Computed values

With r2SCAN, we obtain for Ga_Hf defect near the interface between amorphous HfO₂ and the amorphous InGaZn₄O₇ beneath it (a-HfO₂ side, 0.4 Å from interface 2, site with 7 O nearest neighbors) (remark: one site in one model; a metastable level in HSE06; involves a charge at which the stack's own anions bond to each other; the same calculation in HSE06 missed its lab check) a transition level above valence band of amorphous InGaZn4O7 (+1/0) of 0.85 eV.